First-principles data

[PBEsol+SOC] CaNiSn (P4/nmm): density of states within about 0.2 eV of the Fermi level = 0.735 states/eV per atom
[hybrid DFT (HSE06)] Fe₂Pt₃Ni₂ (C2/m): density of states within about 0.2 eV of the Fermi level = 0.335 states/eV per atom, spin polarisation near the Fermi level = -31.94 %, largest spin moment on one atom = 3.461 μB
[DFT-PBEsol] θ-Ni₂Si (P6₃/mmc): density of states within about 0.2 eV of the Fermi level = 0.568 states/eV per atom
[hybrid DFT (HSE06)] VCu₃ (Pm-3m): density of states within about 0.2 eV of the Fermi level = 0.266 states/eV per atom, spin polarisation near the Fermi level = -24.37 %, largest spin moment on one atom = 2.766 μB
[DFT (r2SCAN)] Ti₂MoPt (P4/mmm): density of states within about 0.2 eV of the Fermi level = 0.667 states/eV per atom, mean Fermi velocity = 3.550 10⁵ m/s
[TASK] Fe₆InSi (R-3m), moments aligned ferromagnetically: density of states within about 0.2 eV of the Fermi level = 0.666 states/eV per atom, spin polarisation near the Fermi level = -59.33 %, largest spin moment on one atom = 2.698 μB
[hybrid DFT (HSE06)] HfNbCoSi₂ (C2/m), (010)-plane biaxial strain: +3%: density of states within about 0.2 eV of the Fermi level = 0.350 states/eV per atom, energy relative to the unstrained cell = 22.84 meV/atom, mean in-plane stress, positive in tension = 7.893 GPa
[OFR2] Nb4V2Mo3 (P-3m1), -1% biaxial strain in the (0001) plane: density of states within about 0.2 eV of the Fermi level = 1.084 states/eV per atom